r2SCAN meta-GGA predicts that NdNiGa (Pnma) has a CIE L* of 78, an a* value of -2, a b* (CIELAB color) of 3 and a CIE 1976 a,b chroma of 4.
r2SCAN+rVV10 predicts that YSn2Bi (P4/mmm) has a CIE L* of 87, an a* value of 0.00, a b* (CIELAB color) of 1 and a CIE 1976 a,b chroma of 1.
r2SCAN meta-GGA gives ordered Ta2.5Nb0.5Sn (P-4m2) a CIE L* of 79, an a* value of -1, a b* (CIELAB color) of 4 and a CIE 1976 a,b chroma of 4.
r2SCAN meta-GGA gives Sr6Ag5In (Immm) a CIE L* of 69, an a* value of 1, a b* (CIELAB color) of -9 and a CIE 1976 a,b chroma of 9.
r2SCAN meta-GGA gives Mg3PdCu2In3 (P-62m) a CIE L* of 88, an a* value of -1, a b* (CIELAB color) of -2 and a CIE 1976 a,b chroma of 3.
r2SCAN meta-GGA predicts that CaPt6Al12 (R-3m) has a CIE L* of 79, an a* value of 1, a b* (CIELAB color) of 0.00 and a CIE 1976 a,b chroma of 1.
r2SCAN meta-GGA predicts that La2Pt4In3 (Cmce) has a CIE L* of 76, an a* value of 3, a b* (CIELAB color) of 3 and a CIE 1976 a,b chroma of 4.
r2SCAN meta-GGA gives MgIrGa3 (P2_1/m) a CIE L* of 80, an a* value of 0.00, a b* (CIELAB color) of 1 and a CIE 1976 a,b chroma of 2.
r2SCAN meta-GGA predicts that CaSn3 (Pm-3m) has a CIE L* of 94, an a* value of -1, a b* (CIELAB color) of 3 and a CIE 1976 a,b chroma of 3.
r2SCAN meta-GGA predicts that Ba2IrZn (Amm2) has a CIE L* of 75, an a* value of 3, a b* (CIELAB color) of 1 and a CIE 1976 a,b chroma of 3.
r2SCAN meta-GGA predicts that MnPt5 (Cmmm) has a CIE L* of 85, an a* value of 0.00, a b* (CIELAB color) of 2 and a CIE 1976 a,b chroma of 2.
r2SCAN+rVV10 gives HfSbTe (Immm) a CIE L* of 73, an a* value of 1, a b* (CIELAB color) of 4 and a CIE 1976 a,b chroma of 4.